First-principles data

Crystal  Space group  System  Functional  Remark  Result
monoclinic ZrO2  P21/c  Al–Ta defect pair (Al_Zr–Ta_Zr), charge -1, spin 1/2, about C1 symmetry, nucleus: Zr with 7 O at 2.06 to 2.34 Å, 3.24 Å from the atom with the most spin  r2SCAN on HSE06 geometries  -  net spin on the atom (in its Voronoi cell) 0.084 electrons
diamond cubic Si  Fd-3m  Se–Ni defect pair (Se_Si–Ni_i), charge +1, spin 1/2, about Cs symmetry, nucleus: Si with 4 Si at 2.35 to 2.36 Å, 9.17 Å from the atom with the most spin  HSE06  probably depends on the cell's size  net spin on the atom (in its Voronoi cell) 0.009 electrons; net s spin on the atom (in its PAW sphere) 0.002 electrons; net p spin on the atom (in its PAW sphere) 0.003 electrons
4H-SiC  P63mc  S at the C position adjacent to vanadium at the Si position, 4H polytype, charge +1, spin 1, on the quasi-cubic site of C and the quasi-cubic site of Si, about C3v symmetry, nucleus: Si with 3 C at 1.84 to 1.85 Å and 1 S at 2.18 Å, 3.73 Å from the atom with the most spin, mean of 3 alike  PBEsol on HSE06 geometries  -  net spin on the atom (in its Voronoi cell) 0.016 electrons
tetragonal GeO2  -  vanadium at the Ge position, charge 0, spin 1/2, about D2h symmetry, nucleus: V with 6 O at 1.91 to 1.92 Å, part of the defect and with the most spin  r2SCAN on HSE06 geometries  -  net spin on the atom (in its Voronoi cell) 0.984 electrons
zincblende SiGe  -  Sn–vacancy defect pair (Sn_Ge–Vac_Si), an ordered alloy, charge -1, spin 1/2, about Cs symmetry, nucleus: Si with 3 Ge at 2.39 to 2.45 Å and 1 Sn at 2.73 Å, 4.25 Å from the atom with the most spin  HSE06  sensitive to the k-mesh  net spin on the atom (in its Voronoi cell) -0.032 electrons; net s spin on the atom (in its PAW sphere) -0.005 electrons; net p spin on the atom (in its PAW sphere) -0.010 electrons
baddeleyite-type HfO2  -  Lu–Si defect pair (Lu_Hf–Si_Hf), charge 0, spin 1/2, about C1 symmetry, nucleus: Hf with 7 O at 2.05 to 2.23 Å, 2.16 Å from the atom with the most spin  HSE06  a lower, rearranged state exists  net spin on the atom (in its Voronoi cell) -0.005 electrons; net d spin on the atom (in its PAW sphere) -0.004 electrons
monoclinic Ga2O3  -  Be–Si defect pair (Be_Ga–Si_Ga), charge +1, spin 1/2, on the Ga site with 4 O at a mean 1.84 Å and the Ga site with 4 O at a mean 1.84 Å, about Cs symmetry, nucleus: Si with 4 O at 1.64 to 1.65 Å, part of the defect, 3.22 Å from the atom with the most spin  DD-PBE0 on HSE06 geometries  -  net spin on the atom (in its Voronoi cell) -0.001 electrons
rutile TiO2  -  Tc at the Ti position (Tc_Ti), charge +2, spin 1/2, about C2 symmetry, nucleus: Tc with 6 O at 1.74 to 2.12 Å, part of the defect and with the most spin  PBEsol on HSE06 geometries  -  net spin on the atom (in its Voronoi cell) 0.690 electrons
wurtzite GaN  -  Cr at the Ga position (Cr_Ga), charge -1, spin 2, about C3v symmetry, nucleus: Cr with 4 N at 2.02 to 2.10 Å, part of the defect and with the most spin  HSE06  -  net spin on the atom (in its Voronoi cell) 3.614 electrons; net s spin on the atom (in its PAW sphere) 0.031 electrons; net p spin on the atom (in its PAW sphere) 0.059 electrons; net d spin on the atom (in its PAW sphere) 3.404 electrons
3C-GaP  -  Hf at the Ga position (Hf_Ga), charge 0, spin 1/2, about D2 symmetry, nucleus: P with 3 Ga at 2.35 to 2.36 Å and 1 Hf at 2.49 Å, 2.49 Å from the atom with the most spin, mean of 4 alike  PBEsol on HSE06 geometries  -  net spin on the atom (in its Voronoi cell) 0.035 electrons
diamond-cubic Ge  Fd-3m  interstitial vanadium (V, which isn't a vacancy), at the measured lattice, charge +1, spin 2, about Td symmetry, nucleus: Ge with 4 Ge at 2.43 to 2.51 Å and 1 V at 2.57 Å, 2.57 Å from the atom with the most spin, mean of 4 alike  PBEsol on HSE06 geometries  not a gapped ground state in this method  net spin on the atom (in its Voronoi cell) 0.048 electrons
hexagonal La2O3  P-3m1  Hf–Hf defect pair (Hf_La–Hf_La), charge -1, spin 1/2, about C1 symmetry, nucleus: La with 7 O at 2.35 to 3.13 Å, 3.65 Å from the atom with the most spin  PBEsol on HSE06 geometries  this charge is never the stable one; the cell is far too small for this state  net spin on the atom (in its Voronoi cell) 0.124 electrons
cassiterite (SnO2)  -  Ga–Nb defect pair (Ga_Sn–Nb_Sn), charge +1, spin 1/2, about Cs symmetry, nucleus: Sn with 6 O at 2.05 to 2.09 Å, 4.85 Å from the atom with the most spin, mean of 2 alike  r2SCAN on HSE06 geometries  -  net spin on the atom (in its Voronoi cell) 0.000 electrons
zincblende InP  -  Sn–vacancy defect pair (Sn_In–Vac_P), charge +1, spin 1/2, about Cs symmetry, nucleus: Sn with 3 P at 2.61 Å, part of the defect, 3.85 Å from the atom with the most spin  PBEsol on HSE06 geometries  this charge is never the stable one  net spin on the atom (in its Voronoi cell) 0.106 electrons
ZrHfO4  Pc  W–Y defect pair (W_Hf–Y_Zr), polar orthorhombic phase, Hf and Zr in alternate (001) planes, charge -1, spin 1, about C1 symmetry, nucleus: Hf with 7 O at 2.03 to 2.26 Å, 3.48 Å from the atom with the most spin  HSE06  -  net spin on the atom (in its Voronoi cell) 0.003 electrons; net d spin on the atom (in its PAW sphere) 0.002 electrons
bixbyite In2O3  -  Mg–F defect pair (Mg_In–F_i), charge -1, spin 1/2, on the In site with 6 O at a mean 2.18 Å, about C1 symmetry, nucleus: F with 2 In at 2.13 to 2.16 Å and 1 O at 2.33 Å, part of the defect, 2.33 Å from the atom with the most spin  r2SCAN on HSE06 geometries  a lower, rearranged state exists  net spin on the atom (in its Voronoi cell) 0.057 electrons
C  Fd-3m  Au on C's site, charge -2, spin 1/2, about Cs symmetry, nucleus: C with 4 C at 1.52 to 1.55 Å, 2.32 Å from the atom with the most spin, mean of 2 alike  r2SCAN on HSE06 geometries  -  net spin on the atom (in its Voronoi cell) 0.026 electrons
α-Al2O3  R-3c  Ga–Mg defect pair (Ga_Al–Mg_Al), charge +1, spin 1, about C1 symmetry, nucleus: O with 3 Al at 1.83 to 1.92 Å and 1 Mg at 1.96 Å, 4.24 Å from the atom with the most spin  r2SCAN on HSE06 geometries  -  net spin on the atom (in its Voronoi cell) 0.102 electrons
cubic Y2O3  Ia-3  N on O's site next to a vacancy of Y, charge 0, spin 1, on the Y site with 6 O at a mean 2.28 Å, about C1 symmetry, nucleus: Y with 5 O at 2.18 to 2.31 Å and 1 N at 2.75 Å, 2.75 Å from the atom with the most spin  DD-PBE0 on HSE06 geometries  -  net spin on the atom (in its Voronoi cell) 0.019 electrons
α-quartz SiO2  P3221  Re on Si's site, charge 0, spin 1/2, about C2 symmetry, nucleus: Si with 4 O at 1.61 to 1.62 Å, 3.11 Å from the atom with the most spin, mean of 2 alike  HSE06  -  net spin on the atom (in its Voronoi cell) 0.005 electrons; net s spin on the atom (in its PAW sphere) 0.002 electrons; net p spin on the atom (in its PAW sphere) 0.003 electrons; net d spin on the atom (in its PAW sphere) 0.001 electrons
HfSiO4  I41/amd  F on O's site next to interstitial H, charge -1, spin 1/2, about C1 symmetry, nucleus: Si with 1 H at 1.47 Å, 3 O at 1.65 to 1.67 Å and 1 F at 1.98 Å, 3.59 Å from the atom with the most spin  HSE06  this charge is never the stable one  net spin on the atom (in its Voronoi cell) 0.019 electrons; net s spin on the atom (in its PAW sphere) 0.013 electrons; net p spin on the atom (in its PAW sphere) 0.008 electrons
cubic GaAs  -  W at an interstitial site (W_i), charge +3, spin 3/2, about Td symmetry, nucleus: Ga with 4 As at 2.43 to 2.51 Å, 4.73 Å from the atom with the most spin, mean of 12 alike  PBEsol on HSE06 geometries  -  net spin on the atom (in its Voronoi cell) 0.007 electrons
beta-Si3N4  P63/m  C on Si's site next to Ti on Si's site, charge -3, spin 1/2, about C1 symmetry, nucleus: Si with 4 N at 1.70 to 1.76 Å, 2.95 Å from the atom with the most spin  DD-PBE0 on HSE06 geometries  -  net spin on the atom (in its Voronoi cell) 0.002 electrons
sinoite (Si2N2O)  -  F–F defect pair (F_O–F_O), charge -1, spin 1/2, about Cs symmetry, nucleus: F with 2 Si at 1.91 to 1.92 Å, part of the defect, 1.91 Å from the atom with the most spin  HSE06  this charge is never the stable one  net spin on the atom (in its Voronoi cell) 0.087 electrons; net s spin on the atom (in its PAW sphere) 0.005 electrons; net p spin on the atom (in its PAW sphere) 0.060 electrons
w-AlN  -  S–Zr defect pair (S_N–Zr_Al), charge +1, spin 1/2, about Cs symmetry, nucleus: Al with 4 N at 1.86 to 1.90 Å, 3.23 Å from the atom with the most spin, mean of 2 alike  HSE06  -  net spin on the atom (in its Voronoi cell) 0.006 electrons; net s spin on the atom (in its PAW sphere) 0.001 electrons; net p spin on the atom (in its PAW sphere) 0.001 electrons